Computed values

MoWV in No. 12
functional: r2SCAN meta-GGA
bulk modulus B0: 263 GPa

PtHg4 in Im-3m
functional: r2SCAN meta-GGA
bulk modulus B0: 76 GPa

Pt9FeTi2 in No. 123
functional: r2SCAN meta-GGA
bulk modulus B0: 255 GPa

In2SrTe2Se2 in No. 66
functional: r2SCAN+rVV10
bulk modulus B0: 28 GPa

Zn3MgS4 in No. 6
functional: r2SCAN meta-GGA
bulk modulus B0: 73 GPa

VAgS2 in No. 194
functional: r2SCAN meta-GGA
bulk modulus B0: 74 GPa

MoWTe3Se in No. 156
functional: r2SCAN+rVV10
bulk modulus B0: 43 GPa

C16H16O2S in No. 2
functional: r2SCAN+rVV10
bulk modulus B0: 14 GPa

GaInHf4P2 in No. 187
functional: r2SCAN meta-GGA
bulk modulus B0: 120 GPa

Ta3W2Mo in Cmmm
functional: r2SCAN meta-GGA
bulk modulus B0: 251 GPa

Ga5Pd2Y in No. 71
functional: r2SCAN meta-GGA
bulk modulus B0: 106 GPa

La9In4 in I4/m
functional: r2SCAN meta-GGA
bulk modulus B0: 37 GPa